Simulation summary

Crystal, Case, Functional, Fe 3d AO contribution to the excess-electron MO (optimized anion) [%], Root-mean-square (RMS) radius of the orbital occupied by the extra electron in the geometry-optimized anion [angstrom]
gaseous Fe(OAc)3, name: tris(acetato)iron, ωB97M-V//ωB97X-D3(BJ), 96, 0.9